Formula	Symmetry	Method	Volume [Å³/atom]
ordered SnS1.5Se0.5	No. 2	rVV10	25.0